DFT (r2SCAN) run on Ag4PtPd3 [C222] finished: mean Pt–neighbor distance (12 nearest neighbors) = 2.829 Å
DFT (r2SCAN) run on Ag4Pt3Pd [C222] finished: mean Pt–neighbor distance (12 nearest neighbors) = 2.835 Å